Simulation summary

r²SCAN-D4/SMD//B3LYP-D4 predicts that the aqueous cleavage of the Si-N bond of Si(NHSiH3)3-NH2 (a cluster model of silicon nitride) by HF with H3O⁺ (3 further explicit waters, etchant at 1 mol/L, its parts already together, associative path) (remark: this method missed its lab check; ωB97M-V's Si-N barriers are far below those from measured etch rates) has a Gibbs free energy barrier at 25 °C (largest rise from the reactants or any preceding minimum) of 44.1 kJ mol⁻¹ and a log10 of the pseudo-first-order Eyring rate constant per bond in s⁻¹ at 25 °C and 1 mol/L preassociated etchant of 5.1.
dielectric-dependent range-separated hybrid r²SCAN predicts that substitutional In on the B site (In_B) in freestanding monolayer h-BN (remark: such values missed their lab check) has an acceptor ionization energy (0/-) of 4.23 eV and a (0/-1) charge transition level relative to the vacuum level of -3.62 eV.
r²SCAN+rVV10 gives the band of the S-C stretch of CH2 bonded to C and S (mixed with the rock of CH3 bonded to C; skeletal bend at Hf bonded to six O and S; one mode per cell) at the reacting site after the step OH* + EtSH → SEt* + H2O on hydroxylated monoclinic HfO$_{2}$(-111) with terminal and bridging OH densities of 2.3 and 2.3 nm⁻² respectively (1.3 nm² surface cell) (remark: not checked against measurements; the product may have lower forms) an integrated IR absorption intensity per cell, polarised along the surface normal of 0.1 km/mol.
scalar-relativistic Hartree-Fock predicts that an isolated pair of neutral Pd and Os atoms (lowest electronic state found, relative to the separate atoms) (remark: not checked against measurements; lacks spin-orbit coupling, which matters here) has a pair interaction energy at an interatomic distance of 1.1 Å of 153.2 eV, a pair interaction energy at an interatomic distance of 1.2 Å of 95.62 eV, a pair interaction energy at an interatomic distance of 1.3 Å of 60.46 eV, a pair interaction energy at an interatomic distance of 1.4 Å of 39.00 eV, a pair interaction energy at an interatomic distance of 1.5 Å of 25.51 eV and a pair interaction energy at an interatomic distance of 1.6 Å of 16.72 eV.